{"formula": "BBaF5", "sg": "Pmn21, no. 31", "case": "Al atom occupying a B lattice site, 1 of 4 replaced", "xc": "evGW@r2SCAN", "computed largest energy gap near the Fermi level [eV]": 12.15, "computed electronic gap between occupied and empty levels [eV]": 12.15}
{"formula": "CuSi3Sr", "sg": "I4mm, no. 107", "case": "Ge atom occupying a Si lattice site (5-fold site), 1 of 27 replaced", "xc": "HSE06", "mean density of states in a window of roughly ±0.4 eV centred on EF [states/eV per atom]": 0.185}
{"formula": "Ba2F6Ni", "case": "(0001) slab, thickness ≈ 9 Å, indices referred to the ordered cell, Ca substituted for the outermost Ba", "xc": "HSE06", "electron affinity χ [eV]": 1.25}
{"formula": "HfPdCu", "sg": "P4/nmm", "case": "neutral Cu vacancy, 24-atom cell, from the pure elements", "xc": "PET-OMAD-S (machine-learned potential)", "formation energy [eV]": 1.35}
{"formula": "CsFeO8S2", "sg": "P-3, no. 147", "xc": "PET-OMat-S (machine-learned potential)", "remark": "not the ground state", "bulk modulus [GPa]": 25}
{"formula": "AuCa2Ge4Pt3", "sg": "P-4m2, no. 115", "case": "neutral B in an interstitial position, 30-atom cell, chemical potentials of the pure elements", "xc": "LDA", "remark": "doubtful: it includes the strain energy of another functional's geometry", "formation energy [eV]": 1.79}
{"formula": "NPtV3", "sg": "C2/m, no. 12", "case": "(100) surface, film thickness 4.4 Å", "xc": "PBEsol+DMFT", "long-time d-shell moment in the paramagnet (maximum over sites) [μ_B]": 0.470, "largest unscreened (instantaneous) d-shell local moment [μ_B]": 2.039, "quasiparticle mass renormalisation": 1.383}
{"formula": "Ga3PdPt4Sr2", "sg": "P-4m2, no. 115", "xc": "PBEsol", "mean density of states in a window of roughly ±0.4 eV centred on EF [states/eV per atom]": 0.424}
{"formula": "MnO6SrTe", "sg": "P312, no. 149", "xc": "r2SCAN", "magnetic moment per atom [μB per atom]": 0.33}
{"formula": "AlMg5Pt6", "sg": "Immm, no. 71", "case": "(001) surface, film thickness 6.2 Å", "xc": "PBEsol", "surface energy γ [J/m2]": 1.54}
{"formula": "Ag2CoCu2", "sg": "I4/mmm, no. 139", "case": "(101) surface, film thickness 8.1 Å", "xc": "r2SCAN", "⟨dNN⟩ [Å]": 2.534, "z_max − z_min of the slab's atomic positions [Å]": 7.261, "minimum interatomic distance [Å]": 2.446}
{"formula": "ordered Ta0.5Nb0.5Mo3", "sg": "P4/mmm, no. 123", "case": "W atom occupying a Nb lattice site, 1 of 4 replaced", "xc": "HSE06", "mean density of states in a window of roughly ±0.4 eV centred on EF [states/eV per atom]": 0.390}